Calculated properties

We ran LDA on a two-dimensional (2D) nanosheet of VTeSe (on the lattice of NbTeSe) and found that its mean distance to the nearest neighbour is 2.541 Å, its height between the outermost atoms is 3.198 Å and its mean distance from the V site to its 6 nearest neighbours is 2.580 Å.

When MoTiSi4 in F222, No. 22 (+2% uniaxial strain along [100], other dimensions held) is calculated with GGA-PBEsol, the mean distance to the nearest neighbour is 2.515 Å, the shortest distance from Ti to its first shell of neighbours is 2.544 Å and the longest distance from Ti to its first shell of neighbours is 3.183 Å.

We ran GGA-PBEsol on HfSc2O5 in Cmc21, No. 36 (on the lattice of Sc2TiO5) and found that its mean distance to the nearest neighbour is 1.981 Å and its mean distance from the Hf site to its 6 nearest neighbours is 2.045 Å.

We ran GGA-PBEsol on Zn2Cd3S3Se2 in R3m, No. 160 (-4.5% uniaxial strain along [1-100], other dimensions held) and found that its mean distance to the nearest neighbour is 2.389 Å, its shortest distance from Se to its first shell of neighbours is 2.417 Å and its longest distance from Se to its first shell of neighbours is 2.592 Å.